compound & symmetry & theory & remark & net magnetic moment [μB/atom] \\
\hline
Mn$_{4}$Pd$_{3}$Pt & P4/mmm & r²SCAN & not the ground state & 2.3 \\
CoMgMnNi & F$\bar{4}$3m & HISS & - & 1.6 \\
CoTa & Pm$\bar{3}$m & mTASK & not the ground state & 0.9 \\
Br$_{4}$FeNa$_{2}$ & Cmmm & optB88-vdW & - & 0.6 \\
FeGe2 & I4/mcm & HSEsol & - & 0.7 \\
Bi$_{2}$EuK$_{3}$S$_{6}$ & C2/m & BEEF-vdW & - & 0.5 \\
NiPd$_{2}$ & I4/mmm & r²SCAN & - & 0.5 \\
Cu$_{3}$Rh$_{2}$ & I4/mmm & HSE06 & doubtful & 0.5 \\